MS2 predicts that monazite cerium orthophosphate has a calculated Eg (direct) of 1.00 eV.